a-SiO₂ with 4.1 surface OH sites per nm², band of the rock of CH3 bonded to N (the lower in wavenumber of 2 such; one mode per cell) at the reacting site after the step (O)2Hf(NEtMe)2* + H2O → (O)2Hf(NEtMe)(OH)* + HNEtMe (earlier: Hf(NEtMe)4 binds at O-H and loses NEtMe as HNEtMe, then the grafted group loses NEtMe as HNEtMe to another O-H), simulation cell of 1.5 nm² by PBEsol (remark: such values missed their lab check in r2SCAN+rVV10; one small patch, and a learned potential made the glass; the product may have lower forms) -> band position (harmonic approximation) 1084 cm-1
GaN, pair made of a B substitutional on Ga and the Be interstitial, charge +2, Cs symmetry, local vibrational mode: the highest of 13, mainly a stretch of N-B by PBEsol at r2SCAN's lattice -> harmonic wavenumber ν̃ 1117 cm-1
HfZrO4 (Pc), Si on Hf's site next to Sr on Hf's site, polar orthorhombic phase, Hf and Zr in alternate (001) planes, charge -2, C1 symmetry, local vibrational mode: the highest of 3 by PBEsol at r2SCAN's lattice (remark: its lab check passed, but had no case like this) -> harmonic wavenumber ν̃ 847 cm-1
H-terminated Si(100)-(2×1) (one H per dimer atom), band of the C-C stretch of CH2 bonded to C and Si (mixed with the rock of CH3 bonded to C; wag of CH2 bonded to C and Si; the higher in wavenumber of 2 such; one mode per cell) at the reacting site after the step Si-H* + Si(nPr)Cl3 → Si-Si(nPr)Cl2* + HCl, simulation cell of 1.2 nm² by PBEsol (remark: the product may have lower forms) -> band position (harmonic approximation) 1059 cm-1
(0001) face of beta-Si₃N₄ carrying 6.0 NH₂ sites and 6.0 NH sites per nm², band of the rock of NH2 bonded to Si (mixed with the Si-N stretch of NH2 bonded to Si; the higher in wavenumber of 2 such; 4 modes per cell) at the reacting site after the step N-H* + MoF6 → N-MoF5* + HF, simulation cell of 1.5 nm² by rev-vdW-DF2 (remark: such values missed their lab check in r2SCAN+rVV10; other bonds also changed, which the equation doesn't show; the product may have lower forms) -> intensity-weighted harmonic frequency ΣI_iω_i/ΣI_i 879 cm-1
pristine Ru(0001), band of the Ru-C stretch of CH bonded to two C and Ru (mixed with the skeletal bend at CH bonded to two C and Ru; one mode per cell) at the reacting site before the step C5H5* + H* → CpH (earlier: CpH dissociates at a bond to H), simulation cell of 1.0 nm² by r2SCAN+rVV10 (remark: such values missed their lab check in r2SCAN+rVV10) -> band position (harmonic approximation) 389 cm-1, ν̃_harm with H replaced by ²H 377 cm-1
cubic Y₂O₃, Si substitutional on Y, charge +2, C1 but nearly C2 symmetry, local vibrational mode: the 3rd highest of 4 by RPBE at r2SCAN's lattice (remark: its lab check passed, but had no case like this) -> harmonic wavenumber ν̃ 731 cm-1
pristine Cu(110), band of the umbrella of CH3 bonded to N (mixed with the antisymmetric deformation of CH3 bonded to Si; 2 modes per cell) at the reacting site after the step SiMe3(NMe2) → SiMe3* + NMe2*, simulation cell of 1.1 nm² by PBEsol (remark: such values missed their lab check in r2SCAN+rVV10; the product may have lower forms) -> intensity-weighted harmonic frequency ΣI_iω_i/ΣI_i 1357 cm-1
pristine Mo(110), loss peak (mostly the C-H stretch of CH3 bonded to Mo and Si; the higher in wavenumber of 2 such) in the infrared difference spectrum (after less before, reacting groups only, field normal to the surface, 20 cm-1 line width) of the step F* + SiMe3* → SiMe3F (earlier: SiMe3F dissociates at its bond to F), simulation cell of 1.1 nm² by r2SCAN+rVV10 (remark: such values missed their lab check in r2SCAN+rVV10; the product may have lower forms) -> band position (harmonic approximation) 3028 cm-1
Ge, pair made of S at a substitutional site and the H interstitial, at the measured lattice, charge +1, C3v symmetry, local vibrational mode: the 2nd highest of 3, a bend or wag of H across its bond to Ge, 2-fold degenerate by HSE06 (remark: the cell may be too small) -> ω_harm (64-site cell, 1 k-point) 555 cm-1
monoclinic ZrO₂ (P2₁/c), pair made of a Mg substitutional on Zr and a N substitutional on O, charge +3, at a 3-fold site of O, C1 symmetry, local vibrational mode: the 3rd highest of 3 by HSE06 at r2SCAN's lattice (remark: its lab check passed, but had no case like this) -> harmonic wavenumber ν̃ 887 cm-1
4H-SiC, pair made of antisite Si on the C sublattice and antisite Si on the C sublattice, 4H polytype, charge +1, Cs symmetry, local vibrational mode: the highest of 3, in a phonon gap by RPBE at r2SCAN's lattice (remark: its lab check passed, but had no case like this) -> harmonic wavenumber ν̃ 665 cm-1